Calculated properties

## Rb2LiTiCl6(10-10) surface (P-3m1), slab thickness = 6.0 Å
HSE06 results
remark: doubtful: the cells may differ in a second way, such as a distortion that only some of them made, so their differences needn't come from the stated change
shortest nearest-neighbor distance: 2.393 Å

## MgMnZn6(010) surface (Amm2), slab thickness = 8.3 Å
r2SCAN results
D(E) averaged from about 0.2 eV below to about 0.2 eV above EF: 0.401 states/eV per atom
electron spin polarization in an energy window around EF: -14.31 %
maximum site-projected spin moment: 3.573 μ_B

## BaPdSn (P2_13)
r2SCAN results
formation energy: -0.8 eV per atom

## GaPbIO6 (P312), (11-20) surface, 5.2 Å film
r2SCAN results
electron affinity (EA): 4.2 eV

## Y6TaNbO14 (C2/m)
HSE06 results
a: 10.47 Å
cell parameter along the b axis: 7.400 Å
unit-cell parameter c: 7.453 Å

## Cr2Fe5 (I4/mmm)
PBEsol results
a: 2.817 Å
unit-cell parameter c: 19.29 Å
crystal density: 8.316 g/cc
avg. NN distance rNN: 2.419 Å
average bond length from Cr to its 8 closest atoms: 2.415 Å

## tungsten diarsenide (C2/m), Sb_As center (8-fold site), site fraction 1/24
r2SCAN results
a: 9.122 Å
cell parameter along the b axis: 3.362 Å
unit-cell parameter c: 7.737 Å
⟨dNN⟩ (dopant site, 8-fold coordination): 2.859 Å
volumetric strain based on volume per atom: 1.050 %

## TaSi2C3 (Cmc2_1)
SevenNet-l3i5 (machine-learned potential) results
average volume per atom: 12 Å^3/atom

## KTiF2Cl2 (P4/mmm), neutral K interstitial, 24-atom cell, from the pure elements
OFR2 results
remark: doubtful: it includes the strain energy of another functional's geometry
defect formation energy: -1.2 eV

## Ni9GeSb2 (P4/mmm)
PBEsol+DMFT results
maximum PM-phase persistent d-shell moment: 0.087 μ_B
largest unscreened (instantaneous) d-shell local moment: 1.014 μ_B

## Fe2Ir (C2/m), (100) surface, 8.3 Å film
HSE06 results
work function: 4.2 eV

## TiNb2Mo3(010) surface (Cmm2), slab thickness = 6.8 Å
HSE06 results
remark: doubtful: it includes the strain energy of another functional's geometry
γ_surf: 2.8 J/m²

## perovskite YGaO3 (Pnma)
DD-r²SCANH results
computed largest gap near EF: 6.956 eV
computed electronic gap between occupied and empty levels: 6.956 eV

## TiSn4S5Se5, ultrathin sheet
HSE06 results
ionization potential (IP): 6.5 eV

## Ba3Pd3Cu, (001)-oriented slab, film thickness ~15 Å, plane indexed on the ordered lattice
r2SCAN results
D(E) averaged from about 0.2 eV below to about 0.2 eV above EF: 0.318 states/eV per atom

## K2PbSSe(010) surface (P2_1/m), slab thickness = 10.8 Å
HISS results
ionization potential (IP): 4.5 eV